RPBE//rev-vdW-DF2 predicts that the reaction Mo((CH3)3CN)2(N(CH3)2)N* → Mo((CH3)3CN)2N* + N(CH3)2* on Mo/N-terminated β-Mo2N(001) (remark: the program warned about an electronic state) has an intrinsic activation energy of the surface step, from the adsorbed reactant of 0.57 eV.
DLPNO-CCSD(T)/CBS//B3LYP-D4 plus ωB97M-V/SMD solvation gives the Si-H cleavage reaction between F⁻(aq) and the SiH2(GeH3)-H cluster model of SiGe (3 additional explicit water molecules, 1 M etchant, associative mechanism) (remark: this method missed its lab check; the change with temperature is unreliable) a log10(k_Eyring/s⁻¹) per bond at 80 °C with 1 mol/L etchant of -7.0.
optB88-vdW//rev-vdW-DF2 predicts that the reaction Ir(chd)* → Ir(cyclo[CH2CHCHCHCHCH])* + H* on Ir(111) (chd: 1,3-cyclohexadiene) (remark: the same calculation in rev-vdW-DF2 missed its lab check) has an intrinsic activation energy of the surface step, from the adsorbed reactant of 0.58 eV.
ωB97M-V/SMD//B3LYP-D4 with no outer waters predicts that aqueous [Sc(H3SiO4)(H2O)5]²⁺ (octahedral, singlet, ligand bound by 1 O, protonated at O ×3; ligand, in any protonation state: silicate) has a HOMO energy of -11.287 eV, a LUMO energy level (E_LUMO, potentially a diffuse state) of 0.272 eV, a gas-to-solution transfer energy (continuum solvent model) of -958.2 kJ/mol and a magnitude of the dipole moment with the center of mass as origin of 22.45 D.
ωB97M-V//ωB97X-D3(BJ) gives the gas-phase dissociation WCl5(NHMe2) → WCl5 + HNMe2 (remark: not checked against measurements) a dissociation energy at 0 K of 1.37 eV.
RPBE predicts that Cu2TiAl in Fm-3m (remark: not checked against measurements) has a Drude plasma frequency squared, (ħω_p,D)² of 20.6 eV².
r2SCAN with half a core hole predicts that an O atom (neighbours Ga at 1.86 Å (which has 4 O), Ga at 1.88 Å (4 O), In at 2.20 Å (5 O); 2.41 Å from the defect) at an O vacancy (charge +2; the missing O was bonded to 2 Ga and 1 Zn; nearest metals Ga at 1.6 Å, Zn at 1.9 Å, Zn at 2.5 Å, Ga at 2.8 Å and Zn at 3.1 Å) in amorphous InGaZnO4 (a-InGaZnO4) (1 eV broadening, energies calibrated against the measured ZnO peak) (remark: such values missed their lab check; a learned potential made the glass; includes a lasting rearrangement of the glass) has an E_onset (O K-edge, σ = 0.25 Mb) of 532.07 eV, a centre of gravity of the oxygen K-edge X-ray absorption spectrum over 528–548 eV of 538.85 eV, an O K-edge XAS peak position (1st of 3 peaks) of 534.5 eV, an O K-edge photoabsorption peak location (no. 2 of 3) of 536.6 eV and a hν at O K-edge XAS peak 3 of 3 of 542.3 eV.
PBEsol gives HfO2 (polar orthorhombic Pca2₁) doped with In on 6.25% of the cation sublattice and charge-balanced by vacancies on 1.56% of O sites (zero stress, one Hf30In2O63 special quasirandom structure (SQS)) (remark: not checked against measurements) a bulk modulus K (VRH) of 216 GPa and an arithmetic mean of the Voigt and Reuss shear moduli of 105 GPa.
r2SCAN on r2SCAN+rVV10 geometries gives an isolated slab with 8 metal-atom layers built from bulk P21/c HfO2 in the (-101) orientation (3 substitutional (NH)_O per 35 Å² of each surface) (remark: not checked against measurements; sensitive to the arrangement of H) an absolute electrostatic potential energy difference between the vacuum regions on either side of the slab of 0.01 eV.
optB88-vdW//rev-vdW-DF2 gives scission of SiCl2* into SiCl* and Cl* on Si-terminated MnP-type RhSi(011) (cell axes ordered b < a < c) (remark: not checked against measurements) a reaction energy with each species adsorbed separately of -0.05 eV.
r2SCAN+rVV10 gives the band of the antisymmetric N-H stretch of weakly hydrogen-bonded NH2 bonded to Si (one mode per cell) at the reacting site after the step N-H* + SiMe3Cl → N-SiMe3* + HCl on β-Si3N4(0001) with surface densities of 6.0 nm⁻² for NH2 and 6.0 nm⁻² for NH (cell area 1.5 nm²) (remark: such values missed their lab check in r2SCAN+rVV10; the product may have lower forms) a harmonic frequency of 3618 cm⁻¹ and a ν̃_harm with H replaced by ²H of 2667 cm⁻¹.
r2SCAN+rVV10//rev-vdW-DF2 predicts that *Al(CH3CH(CH2)CH3)3Cl → *Al(CH3CH(CH2)CH3)3 + *Cl over θ-CuAl2(001) (Al-terminated) (remark: this method puts whole depositions too far uphill) has a reaction energy with each species adsorbed separately of 0.06 eV.
harmonic transition-state theory on rev-vdW-DF2 predicts that the reaction TiCpCl2* → TiCl2* + (Cp)* on Si-terminated C49-TiSi2(021) (axes a < c < b) (remark: this method missed its lab check on barriers; the surface itself rearranges; a much lower path may exist; DFT didn't follow the whole path) has a log10 of the rate constant of the forward reaction in s⁻¹ at 200 °C of -5.5, a log10 of the rate constant of the forward reaction in s⁻¹ at 300 °C of -2.2 and a log10 of the rate constant of the forward reaction in s⁻¹ at 400 °C of 0.2.
DLPNO-CCSD(T)/CBS//B3LYP-D4 plus ωB97M-V/SMD solvation gives the aqueous cleavage of the Si-H bond of SiH(GeH3)F-H (a cluster model of SiGe) by HF2⁻ (3 further explicit waters, etchant at 1 mol/L, associative path) (remark: this method missed its lab check) a G(reactant complex) − G(separated reactants) at 25 °C of 33.1 kJ/mol, a free energy of the adduct intermediate relative to the isolated reactants at 25 °C of 15.6 kJ/mol, a G_rel of the second TS (Si–H bond rupture with H transfer, 25 °C, zero at the isolated reactants) of 65.8 kJ/mol and a Gibbs free energy of the product complex relative to the separated reactants at 25 °C of -97.0 kJ/mol.
ωB97M-V//ωB97X-D3(BJ) predicts that gaseous As(vinyl) (name: vinylarsenic) has an As 4p contribution to the orbital from which the electron is removed in vertical ionisation of 76 %, a C 2p contribution to the orbital from which the electron is removed in vertical ionisation of 23 % and a hole-orbital RMS radius (vertical ionisation) of 1.9 Å.
r2SCAN + defect scattering theory gives Al on Y's site in Al3Y in P63/mmc (remark: not checked against measurements) an orientationally averaged specific residual resistivity (dilute limit) of 27.9 μΩ cm per at.%, a Δρ0,a/c in the dilute limit of 34.8 μΩ cm per at.% and an out-of-plane (c-axis) residual resistivity per at.%, dilute limit of 14.2 μΩ cm per at.%.